Within PBEsol, CSnPb2 in Pmn2_1 is found to have an E_f of 0.8 eV per atom.
ZnHg3V4O14 in C2 was studied in WC (remark: doubtful: it includes the strain energy of another functional's geometry), where its E_f equals -1.7 eV per atom.
Within PET-MAD-S 1.6 (machine-learned potential), PbSnGe5Se5Te2 in Imm2 is found to have an E_f of -0.2 eV per atom.
CaBa2SeO6 in Fm-3m was studied in HSE06, where its E_f equals -2.2 eV per atom.
Zn3MgS2Te2 in Pm was studied in PET-OMat-S (machine-learned potential), where its E_f equals -0.7 eV per atom.
Within r2SCAN+D3(BJ), a free-standing 2D crystal of copper molybdenum chloride Cu2MoCl6 in R3 (1 layer) is found to have an E_f of -0.9 eV per atom.
Within optB88-vdW, V5Si in Cmmm (remark: doubtful: it includes the strain energy of another functional's geometry) is found to have an E_f of -0.2 eV per atom.
ZrB12 in Fm-3m was studied in PBEsol, where its E_f equals -0.2 eV per atom.
Within BLYP, intermetallic TiHf8 in P6/mmm (remark: doubtful: it includes the strain energy of another functional's geometry) is found to have an E_f of 0.1 eV per atom.
Within rev-vdW-DF2, intermetallic Ni12AgSn3 in P4/mmm (remark: doubtful: it includes the strain energy of another functional's geometry) is found to have an E_f of -0.1 eV per atom.
intermetallic Rh2CoAl in P3m1 was studied in MACE-MPA-0 (machine-learned potential), where its E_f equals -0.2 eV per atom.
intermetallic ScNiSn in Pnma was studied in r2SCAN, where its E_f equals -0.7 eV per atom.
Within PBEsol, Ir2BiO6 in P-31m (remark: not the ground state) is found to have an E_f of -0.9 eV per atom.
Within PBEsol, Zn2PCl in I-42d is found to have an E_f of -0.5 eV per atom.
Within MACE-MPA-0 (machine-learned potential), ZnGeO3 in Pnma is found to have an E_f of -1.6 eV per atom.
Within LDA, W2SeTe3 in Pm (remark: doubtful: it includes the strain energy of another functional's geometry) is found to have an E_f of -0.2 eV per atom.
intermetallic Ag6Cu3Al5Sn in Fmm2 was studied in r2SCAN+D3(BJ), where its E_f equals 0.1 eV per atom.
Within MACE-MPA-0 (machine-learned potential), intermetallic Sc2Co3Pt in R-3m is found to have an E_f of -0.6 eV per atom.
Co4Se4BrCl3 in P1 was studied in rVV10 (remark: doubtful: it relaxed to a cell whose proportions differ from the given one's by over 8%), where its E_f equals -0.5 eV per atom.
Within MACE-MPA-0 (machine-learned potential), Ag4ZnIn2 in C2/m is found to have an E_f of 0.0 eV per atom.
Within BEEF-vdW, TiNiAl2 in P3m1 (remark: doubtful: it includes the strain energy of another functional's geometry) is found to have an E_f of -0.2 eV per atom.
SnGeSi2O8 in P1 was studied in LAK (remark: doubtful: it includes the strain energy of another functional's geometry), where its E_f equals -2.4 eV per atom.
Within rMS-RPBEl, SrCaU2O8 in P2/m is found to have an E_f of -3.0 eV per atom.
Within PET-MAD-S 1.6 (machine-learned potential), intermetallic Mg8Hf3ZrPb4 in I4/mmm is found to have an E_f of -0.1 eV per atom.
the manganese aluminum gallium germanide Mn2AlGaGe2 in Imma was studied in LDA, where its E_f equals -0.2 eV per atom.
intermetallic TaAu4 in I4/mmm was studied in PBEsol, where its E_f equals -0.1 eV per atom.
Within r2SCAN, ScPd4As2 in P42/mnm is found to have an E_f of -0.7 eV per atom.
intermetallic Ca2MgNi2 in Immm was studied in OFR2 (remark: doubtful: it includes the strain energy of another functional's geometry), where its E_f equals -0.1 eV per atom.
Within HSE06, the indium aluminum sulfide InAlS2 in C2 (remark: doubtful: it includes the strain energy of another functional's geometry) is found to have an E_f of -0.8 eV per atom.
Within PBEsol, MgSc4PdCu2 in R-3m is found to have an E_f of -0.3 eV per atom.
AlGaMgSe3Te in P1 was studied in PBEsol+D3(BJ), where its E_f equals -0.7 eV per atom.
Within PBEsol, intermetallic TaAuAl in P4/nmm is found to have an E_f of -0.3 eV per atom.